Computed values

According to r2SCAN+rVV10, orthorhombic Li₂PbCdTe₄ (Pmn2₁) has a theoretical density of 5.27 g/cm^3 and a crystal binding energy relative to isolated atoms of 2.78 eV per atom.

According to r2SCAN, orthorhombic LaCo (Cmcm) has a theoretical density of 6.53 g/cm^3, a crystal binding energy relative to isolated atoms of 4.30 eV per atom and a DOS(EF) of 0.329 per eV per atom.

At the r2SCAN level, UNbC2 (R-3m) shows a theoretical density of 11.30 g/cm^3, a formation energy ΔEcp relative to the most competing phases of -72 meV atom⁻¹, a crystal binding energy relative to isolated atoms of 7.33 eV per atom and a DOS(EF) of 0.73 per eV per atom.

According to r2SCAN, monoclinic NiPd₃Si₄ (Pm) has a theoretical density of 7.23 g/cm^3, a formation energy ΔEcp relative to the most competing phases of 36 meV atom⁻¹, a crystal binding energy relative to isolated atoms of 4.93 eV per atom and a DOS(EF) of 0.26 per eV per atom.

According to r2SCAN, Mg4ScHf3N8 (P-4m2) has a theoretical density of 7.40 g/cm^3, a formation energy ΔEcp relative to the most competing phases of 60 meV atom⁻¹, a crystal binding energy relative to isolated atoms of 5.86 eV per atom and a DOS(EF) of 0.29 per eV per atom.

According to r2SCAN+rVV10, Cs7K2Ag3As2I6 (R-3m) has a theoretical density of 4.73 g/cm^3, a formation energy ΔEcp relative to the most competing phases of 16 meV atom⁻¹ and a crystal binding energy relative to isolated atoms of 2.82 eV per atom.

At the r2SCAN level, rhombohedral TaNi (R-3m) shows a theoretical density of 14.26 g/cm^3, a formation energy ΔEcp relative to the most competing phases of 28 meV atom⁻¹, a crystal binding energy relative to isolated atoms of 6.56 eV per atom and a DOS(EF) of 0.80 per eV per atom.

At the r2SCAN+rVV10 level, cubic RbMgCl₃ (Pm-3m) shows a theoretical density of 2.93 g/cm^3, a formation energy ΔEcp relative to the most competing phases of -8 meV atom⁻¹ and a crystal binding energy relative to isolated atoms of 3.61 eV per atom. When RbMgCl3 (6H, P63/mmc) is measured, the density is 2.77 g/cm³ (single crystal).